Calculated properties

With PBE+D3(BJ), we obtain for ordered Cs₂.₅K₀.₅TeH (I4/mmm) a bulk modulus B_0 of 13 GPa.

With PBE+D3, we obtain for wurtzite MgTe(101̄0) surface (slab thickness = 7.9 Å) (remark: doubtful: it includes the strain energy of another functional's geometry) a γ_surf of 0.41 J m-2.

With revPBE, we obtain for CoCu₂ (P3̄m1) a min. optical phonon freq. at Γ (imag. as negative) of 92.99 cm⁻¹.

Calculations on neutral S on the Se site (next to 1 Hf and 2 Zr) in a sheet of Hf₂ZrS₃Se₃ (cell size N_atoms = 27) with hybrid DFT (HSE06) yield a VBM depth below vacuum of 6.33 eV.